Computed values

Compound, Symmetry, System, Theory, Remark, Result
gallium nitride, -, "substitutional Au on the Ga site (AuGa), μ_tot(q = -1) = 1 μB, μ_tot(q = -2) = 0 μB", DD-r2SCAN, such values missed their lab check, emission width at 0 K (electron capture at charge -1) 0.33 eV; emission width at 0 K (hole capture at charge -2) 0.32 eV
CO on Se's site in free-standing monolayer 2H-WSe2, -, -, hybrid DFT (HSE06), "such sites, shapes and spins missed their lab check", net spin moment (charge +1) 1 μB; net spin moment (charge 0) 0.0 μB; net spin moment (charge -1) 1 μB; net spin moment (charge -2) 0.0 μB
"In-Ga-Zn oxide (amorphous, 5:1:6 metal atomic ratio)", -, "O atom (neighbours Zn at 1.95 Å (which has 4 O), Zn at 1.99 Å (4 O), Zn at 2.11 Å (5 O), In at 2.16 Å (6 O); 3.24 Å from the defect) at an O vacancy holding one H (charge +1; as H on metal; the missing O was bonded to 2 In and 2 Zn; nearest metals Zn at 2.2 Å, In at 2.2 Å, Zn at 2.6 Å, Zn at 2.6 Å and In at 2.7 Å)", HSE06 on r2SCAN geometries, such values missed their lab check; a learned potential made the glass, quadrupole coupling C_Q of ¹⁷O 3.55 MHz; field-gradient asymmetry η 0.56
"In-Ga-Zn oxide (amorphous, 2:1:2 metal atomic ratio)", -, "O atom (bonded to 1 In and 3 Zn at 1.94 to 2.32 Å), defect-free, melt-quenched sample 3", LAK on r2SCAN geometries, such values missed their lab check; a learned potential made the glass, quadrupole coupling C_Q of ¹⁷O -3.73 MHz
an isolated pair of neutral Li and Ne atoms, -, "lowest electronic state found, relative to the separate atoms", scalar-relativistic ωB97M-V, not checked against measurements, interaction energy (0.6 Å apart) 71.61 eV; interaction energy (0.7 Å apart) 43.97 eV; interaction energy (0.8 Å apart) 26.48 eV; interaction energy (0.9 Å apart) 15.87 eV; interaction energy (1 Å apart) 9.521 eV; interaction energy (1.1 Å apart) 5.736 eV
O at the coincidence interface of Ru(0001) with O-terminated α-quartz SiO2(0001), -, "one impurity atom per 0.82 nm², near-coincidence match of 13:4 surface cells, in-plane rotation 13.9°, misfit accommodated by straining SiO2 -0.9% and -0.9%", DFT (r2SCAN), "this method missed its lab check; an idealized interface, with no sites tried inside the SiO2; the fracture surfaces are metastable; the bare oxygen-rich face may have a lower form", Rice-Wang change in the work of separation per solute atom (negative if embrittling) (solute on the Ru fracture surface) -0.89 eV; change in the work of separation per area (solute on the Ru fracture surface) -0.17 J/m²
Rh(CH2CHCH2)(CO) adsorbed on the Rh (211) facet, -, -, rev-vdW-DF2, -, shortest bond from adsorbate Rh to surface Rh 2.58 Å; shortest bond from adsorbate C to surface Rh 2.00 Å; longest Rh-C bond length within the adsorbate 2.43 Å; longest C-C bond length within the adsorbate 1.45 Å; C-O bond length within the adsorbate 1.18 Å
Si2H6 on TaSi2(10-12) with Si termination and an I precoverage of 6.5 per nm², -, surface cell area 1.53 nm², optB88-vdW//rev-vdW-DF2, "the search may have missed a lower arrangement of the layer; a rough estimate, and no saddle; the path's top lies elsewhere", "energy to press the molecule through the layer, relative to the gas 1.12 eV"
a 6-atom Cu cluster on Ta(110), -, unreacted with the surface, RPBE, the same calculation in r2SCAN+rVV10 missed its lab check, energy of the heaped or upright form less the flat-lying form 0.92 eV
amorphous HfO2 with 6.7 OH per nm², -, "reaction O-H* + Hf(NMe2)4 → O-Hf(NMe2)3* + HNMe2 (Hf(NMe2)4 = tetrakis(dimethylamido)hafnium) at a full inhibitor layer of (diethylamino)trimethylsilane (bound by SiMe3(NEt2) + H* → SiC3H9* + C4H11N; 2.5 per nm²), 1.19 nm² cell", r2SCAN+rVV10, "not checked against measurements; a surface atom is drawn up, over an unknown barrier; one patch of a glass that a learned potential made", reaction energy (from the separated reactants to the adsorbed products) -0.50 eV; reaction energy (from the separated reactants to the separated products) -0.06 eV
Si-O bond scission in Si(CH3)(OH)2-OSiH3 (low-k SiCOH cluster model) by aqueous OH⁻ in the presence of N(CH3)4⁺, -, "3 extra explicit H2O, [preassociated etchant] = 1 M, associative mechanism", PBE0-D3(BJ)/SMD//B3LYP-D4, this method missed its lab check, "Gibbs energy of the reactant complex relative to the separated reactants (25 °C) -19.4 kJ/mol; Gibbs energy of the first transition state relative to the separated reactants (Si-O forms, 25 °C) 46.5 kJ/mol; Gibbs energy of the intermediate relative to the separated reactants (adduct, 25 °C) 30.2 kJ/mol; Gibbs energy of the second transition state relative to the separated reactants (Si-O breaks, 25 °C) 34.2 kJ/mol; Gibbs energy of the product complex relative to the separated reactants (25 °C) -29.4 kJ/mol"
bulk ZnF2 crystal, P42/mnm, etch reaction ZnF2(s) + HCl(g) → ZnFCl(g) + HF(g), RPBE//r2SCAN+rVV10, only r2SCAN+rVV10 has a lab check's verdict, overall reaction energy per atom removed 0.65 eV
clean Si(001)-2x1 with its in-plane lattice constant changed by −3.0%, -, "reaction P (adatom) + Si (top layer) → P (top layer) + Si (adatom) (an adatom's exchange into the top layer), 2.22 nm² surface cell", transition-state theory on r2SCAN+rVV10, not checked against measurements, log10 of the rate constant of crossing the barrier in s⁻¹ (400 °C) 4.8; log10 of the rate constant of crossing the barrier in s⁻¹ (600 °C) 6.7; log10 of the rate constant of crossing the barrier in s⁻¹ (800 °C) 7.9; log10 of the rate constant of crossing the barrier in s⁻¹ (1000 °C) 8.8
gas-phase dissociation InMe2(CH2tBu) → InMe2 + CH2tBu, -, -, PBE0-D3(BJ)//ωB97X-D3(BJ), not checked against measurements, bond dissociation energy at 0 K 2.48 eV
SiO2 on (001)-oriented Si, -, "Si dangling bond (backed by three Si, a model of the Pb1 centre) with added O near the interface, distance from interface 2 into the Si: 0.7 Å", TASK, one site in one model; one charge is only metastable; a lower structure may be missing; the passivant also bonds to other atoms; the defect moves or rebonds away from this site; a nearby site is lower; the same calculation in HSE06 missed its lab check, transition level above valence band of Si (+1/0) -0.06 eV
STO, Pm-3m, "cubic perovskite phase, pure shear stress on the (110) plane in the [1-10] direction", DFT (r2SCAN), "in r2SCAN the structure is unstable, or nearly so, even before it's strained", strain energy (at 21% shear strain) 176.9 meV/atom; strain energy (at 24.5% shear strain) 231.3 meV/atom; strain energy (at 28% shear strain) 288.5 meV/atom; strain energy (at 31.5% shear strain) 347.6 meV/atom; strain energy (at 35% shear strain) 406.9 meV/atom; strain energy (at 38.5% shear strain) 465.6 meV/atom
amorphous InGaZnO4 of low density (4.75 g/cm³), -, "O atom (bonded to 1 In and 2 Zn; 2.65 Å from the defect) at an O vacancy holding two H (charge +2; as one H on metal and a hydroxyl; the missing O was bonded to 2 In and 1 Zn; nearest metals In at 2.0 Å, Zn at 2.5 Å, Zn at 2.8 Å, Zn at 3.7 Å and Ga at 4.0 Å)", DFT (r2SCAN), such values missed their lab check; a learned potential made the glass; includes a lasting rearrangement of the glass, quadrupole coupling C_Q of ¹⁷O 5.17 MHz; field-gradient asymmetry η 0.36
amorphous In-Zn oxide (In:Zn = 1:3), -, "O atom (bonded to 1 In and 3 Zn; 3.25 Å from the defect) at interstitial H (charge -1; as H on metal; nearest metals Zn at 1.7 Å, Zn at 1.8 Å, Zn at 2.5 Å, Zn at 2.6 Å and Zn at 3.0 Å)", DFT (r2SCAN), "such values missed their lab check; a learned potential made the glass; usually not the lowest form at this charge; includes a lasting rearrangement of the glass; the sign means little, as η is near 1", quadrupole coupling C_Q of ¹⁷O -3.26 MHz; field-gradient asymmetry η 0.99
O3 adsorbate on the clean (110) face of rutile-structured TiO2, -, "undissociated, 0.87 molecules/nm²", HSE06-D3//r2SCAN+rVV10, "the gap nearly closes, so it's sensitive to the cell and method; depends on the slab's thickness", adsorption energy (negative if bound) -0.45 eV
SiMe3(NEt2) adsorbed on bare Cu2O(111), -, "undissociated, 0.81 molecules/nm²", r2SCAN+rVV10, "the surface is metastable, as it has a lower form", shortest bond from adsorbate N to surface Cu 2.01 Å; largest change in Si-N bond length on adsorption 0.110 Å; largest change in C-N bond length on adsorption 0.052 Å; largest change in Si-C bond length on adsorption -0.018 Å
the reaction cyclo[CH(SiH2)CHCHCHCH]* → cyclo[CH(SiH)CHCHCHCH]* + H* on Co/Si-terminated CoSi2(110), -, -, RPBE//rev-vdW-DF2, the saddle has no imaginary mode on a rigid slab, activation barrier from the adsorbed reactant 0.41 eV
monoclinic ZrO2, P21/c, "Se on O's site, in its lowest form at each charge", hybrid DFT (HSE06), not checked against measurements, "relaxation volume (charge -1, Fermi level at the valence band top) 8.2 Å³; relaxation volume (charge -1, Fermi level at the conduction band bottom) 8.8 Å³"
amorphous SiO2 surface with 4.1 OH nm⁻², -, "etch step (*O)2Si(OH)2 + H2O(g) → (*O)Si(OH)3 + *OH (H2O breaking the Si-O back bond), Si site with initial Si–O bond lengths of 1.60, 1.63, 1.64 and 1.64 Å, cell area 1.45 nm²", transition-state theory on ωB97M-V//r2SCAN+rVV10 with a CCSD(T) cluster correction, "r2SCAN+rVV10 missed its lab check on barriers; a higher saddle may lie on the way; one patch of a glass that a learned potential made; one site of one small amorphous model; the surface is metastable, as it has a lower form", "log10 of the rate of crossing the barrier in s⁻¹ (from the gas at 1 Torr, per free site, 25 °C) -12.8; log10 of the rate of crossing the barrier in s⁻¹ (from the gas at 1 Torr, per free site, 250 °C) -6.5; log10 of the rate of crossing the barrier in s⁻¹ (from the gas at 1 Torr, per free site, 600 °C) -3.1; log10 of the rate constant of crossing the barrier in s⁻¹ (from the adsorbed state, 25 °C) -11.0; log10 of the rate constant of crossing the barrier in s⁻¹ (from the adsorbed state, 250 °C) -1.2; log10 of the rate constant of crossing the barrier in s⁻¹ (from the adsorbed state, 600 °C) 4.0"
Al3V, I4/mmm, "0.2 at.% excess V, D022 structure", RPBE + dilute-defect thermodynamics, the same calculation in r2SCAN missed its lab check on diffusion in compounds; a lower path may exist; uses lower magnetic states in which it wasn't relaxed, "effective activation energy at 300 °C of diffusion by the divacancy, formation plus migration (along c) 5.79 eV"